Simulation summary

r2SCAN+rVV10 gives monoclinic Al6 Au1 Hf2 Ni2 Pt3 Zr4 (Cm, monoclinic) a cell volume per atom of 17 Å³ per atom.

DFT (PBEsol) gives tetragonal Ru1 V8 (I4/mmm, tetragonal) a bulk modulus of 217 GPa.

HSE12 gives monoclinic C3 Si4 Sn3 (Cm, monoclinic) a D(E) averaged from about 0.4 eV below to about 0.4 eV above E_F of 0.130 states/eV per atom.

DFT (r2SCAN) gives Ga substituting for Zn in BaNi3Zn2 (P6/mmm) (16.7% Ga) a unit-cell parameter a of 5.435 Å, a c-axis length of 3.805 Å, a ⟨d_NN⟩ (dopant site, 6-fold coordination) of 2.447 Å and a per-atom volume change ΔV/V_0 of 0.240 %.

AM05 predicts that L12 Ni3Ge (Pm-3m) has a D(E) averaged from about 0.4 eV below to about 0.4 eV above E_F of 0.707 states/eV per atom.

DFT (PBEsol) gives the (100) facet of tetragonal Ca1 Co1 Ge2 Pd1 (I-4m2, tetragonal) (6.1 Å thick layer) (remark: doubtful) a maximum local spin moment of 0.254 μB.

DFT (PBEsol) gives hexagonal calcium ruthenium trioxide (P6322, hexagonal) a D(E) averaged from about 0.4 eV below to about 0.4 eV above E_F of 0.572 states/eV per atom.

DFT (PBEsol) gives a neutral Al vacancy (site 4 of 5) in InGaAl5P7 (R3m) (42-atom cell) (remark: doubtful) a cell spin magnetic moment of 0.987 μB.

DFT (PBEsol) gives a (110) film of Mo1 Ni2 Zn1 (approximately 7 Å thick, with Cr on the outermost Mo sites) a magnetization M of 0.3 μB per atom.

DFT (PBEsol) predicts that the (11-20) facet of trigonal Al2 As3 In2 P1 (P3m1, trigonal) (10.3 Å thick layer) has an E_vac − E_CBM of 3.9 eV.

DFT (PBEsol) predicts that the (001) facet of tetragonal Pd4 Ti1 (I4/m, tetragonal) (5.8 Å thick layer) has a work function φ of 4.6 eV.

PET-OMat-S (machine-learned potential) gives rhombohedral Al6 Ni1 (R-3, rhombohedral) a formation energy per atom of -0.1 eV per atom.

r2SCAN+D3(BJ)-ATM predicts that a sheet of monoclinic Hf2 S5 Te3 Zr2 (Pm, monoclinic) (layer count 1) has an ionization energy of 5.1 eV.

hybrid DFT (HSE06) gives the (11-20) surface of PdCuSn2 (P-3m1) (4.1 Å film) (remark: doubtful: it includes the strain energy of another functional's geometry) a surface formation energy of 1.0 J m-2.

optB88-vdW gives the (10-10) facet of trigonal Au2 Ba1 Mg1 Zn2 (P-3m1, trigonal) (11.7 Å thick layer) (remark: doubtful: it includes the strain energy of another functional's geometry) a surface formation energy of 1.3 J m-2.

DFT (r2SCAN) gives cubic Ag1 Sc1 Zn2 (Fm-3m, cubic) a D(E) averaged from about 0.4 eV below to about 0.4 eV above E_F of 0.355 states/eV per atom.

PBEsol+DMFT gives a neutral interstitial F atom (F(i)) in rhombohedral Lu6 O12 Ru1 (R-3, rhombohedral) (38-atom supercell) a largest long-lived d-shell local moment in the paramagnetic state of 2.313 μB and a largest unscreened (instantaneous) d-shell local moment of 2.648 μB.

hybrid DFT (HSE06) predicts that a neutral S vacancy (site 3 of 3) in Ba2HgS3 (Pnma) (48-atom cell) has a calculated maximum gap around the Fermi energy of 2.064 eV and a calculated electronic gap between occupied and empty levels of 2.064 eV.

r2SCAN-L predicts that Sc substituting for Ti (Sc(Ti)) in hexagonal Ir2 Sn3 Ti3 (P-62m, hexagonal) (1 in every 9 substituted) has a D(E) averaged from about 0.4 eV below to about 0.4 eV above E_F of 0.711 states/eV per atom.

HSEsol predicts that a (010) film of Bi1 Mg5 Rh6 (slab thickness ca. 13 Å, Miller indices {110} in the underlying cubic lattice, Zn substitution at the outermost Mg positions) has a calculated VBM–CBM gap of 0.0 eV.

DFT (PBEsol) predicts that a neutral Ga vacancy (V(Ga)) in cubic Ga1 Ni1 Ta1 (F-43m, cubic) (24 atoms per supercell, pure elements as reference) has an E_form of 4.6 eV.

MACE-MPA-0 (machine-learned potential) predicts that monoclinic Co5 Fe2 Ni2 Ru1 (Cm, monoclinic) has an isotropic aggregate V_S of 2.995 km s⁻¹ and a θ_D^el of 441.7 K.

r2SCAN+rVV10 gives the (0001) facet of hexagonal Ba1 Mg3 (P63/mmc, hexagonal) (8.0 Å thick layer) (remark: doubtful: the cell, or its vacuum, may be too small for this result) a surface formation energy of 0.6 J m-2.

DFT (PBEsol) gives Br substituting for B (Br(B)) (site 2 of 3) in tetragonal yttrium tetraboride (P4/mbm, tetragonal) (1 in every 32 substituted) a substitution energy of 6.1 eV.